Calculated properties

According to PBE, Ho₃Tl₂ in P4/mbm has a volume of 28.8 Å³ per atom.
According to r²SCAN, Ca2Rh2PdSi in C2/m has a volume of 17.4 Å³ per atom.
At the r²SCAN level, F₄PdRa in Cmc2₁ shows a volume of 16.9 Å³ per atom.
According to r²SCAN, In₂Ir₃S₂ in R3̄m has a volume of 18.0 Å³ per atom.